Simulation summary

With RPBE, we obtain for Ta-site Cu at the (11-21) twin boundary in TaN (WC structure type) (0.66 nm² per solute atom) (remark: not checked against measurements) a minimum segregation energy over all sites, relative to a substitutional site in bulk TaN (negative if bound) of -1.40 eV.